First-principles data

Formula  Space group  Functional  Result
sodium orthonitrate (Na3NO4)  R3c  r2SCAN meta-GGA  energy relative to the most stable decomposition products 32 meV atom⁻¹
LiAl(CO3)2  R-3  r2SCAN meta-GGA  energy relative to the most stable decomposition products -48 meV atom⁻¹
Mg4Rh3PtGa  Amm2  r2SCAN meta-GGA  energy relative to the most stable decomposition products 20 meV atom⁻¹; Fermi-level density of states 0.23 per eV per atom
TlCaI3 (thallium calcium iodide)  Pnma  r²SCAN+rVV10  energy relative to the most stable decomposition products 6 meV atom⁻¹